First-principles data

crystal, symmetry, system, functional, remark, result, observed
ZnPb6Se7, No. 166, -, HSE06, -, calculated band gap Eg 0.4 eV, -
PbCdPt2Ce2, No. 8, -, MACE-MPA-0 (machine-learned potential), -, min. optical phonon freq. at Γ (imag. as negative) 49.51 cm-1, -
MoTaN, No. 129, uniaxial strain ∥ [100]: -1.6%, PBE, -, density of states N(E) averaged over approximately EF ± 0.2 eV 0.259 states/eV per atom; total energy per atom referenced to zero strain 4.574 meV/atom; applied uniaxial stress (σ > 0 for tension) -7.487 GPa, -
ZnMgO2, No. 166, uniaxial strain ∥ [1-100]: +1%, LDA, -, calculated band gap Eg 2.5 eV, "Mg0.5Zn0.5O (alloy): band gap 4.5 eV (film, metastable solid solution)"
SnSeTe, -, "sheet, on the lattice of MoSeTe", PBEsol, -, density of states N(E) averaged over approximately EF ± 0.2 eV 0.529 states/eV per atom, -
GeSb2S4, No. 160, uniaxial strain ∥ [11-20]: +1.5%, rev-vdW-DF2, -, cell parameter a 3.865 Å; length of lattice vector c 37.50 Å; ρ_calc 4.520 g cm⁻³; mean nearest-neighbour distance 2.654 Å; shortest bond length from S to its first coordination sphere 2.514 Å; maximum first-shell S–neighbour separation r_max 2.922 Å, -
HfSiC2, No. 186, uniaxial strain ∥ [11-20]: +1.5%, PBEsol, -, mean transverse normal strain -0.431 %, -
L10 ZnNi, -, -, PBEsol, -, density of states N(E) averaged over approximately EF ± 0.2 eV 0.316 states/eV per atom, -
aluminium nitride, No. 187, -, PBEsol, doubtful: the gap is so narrow that the bands may be crossed or inverted, calculated band gap Eg 0.1 eV, "AlN (P63mc): band gap 6.02 eV (298 K, direct)"
BO2N, No. 25, lattice fixed to that of BC2N, PBE, -, density of states N(E) averaged over approximately EF ± 0.2 eV 0.217 states/eV per atom; average band velocity magnitude at EF 2.691 10⁵ m/s, -
rutile titanium(IV) oxide, No. 136, -, HSE06, -, calculated minimum vertical band gap 3.258 eV, smallest direct gap 3.2 eV (rutile)
Ti3NbO8, No. 12, biaxially strained by +2.4% in the (001) plane, PBE, -, cell parameter a 9.638 Å; lattice constant b 6.128 Å; length of lattice vector c 4.571 Å; ρ_calc 4.483 g cm⁻³; mean nearest-neighbour distance 2.004 Å; shortest bond length from Nb to its first coordination sphere 2.011 Å, -
barium difluoride, No. 225, lattice fixed to that of SrF2, PW91, -, calculated minimum vertical band gap 7.739 eV, "unstrained BaF2 (fluorite, Fm-3m): smallest direct gap 11.0 eV (single crystal, Γ15-Γ1 interband transition, above exciton peak, reflection spectra)"
Sn8AuPd, No. 21, -, PBEsol, -, V/N 24 Å³ per atom, -
Li3SrInTe4, P-43m, -, PBE0, -, calculated minimum vertical band gap 2.460 eV, -
rhombohedral germanium(II) telluride, -, -, PBE, -, min. optical phonon freq. at Γ (imag. as negative) 91.99 cm-1, -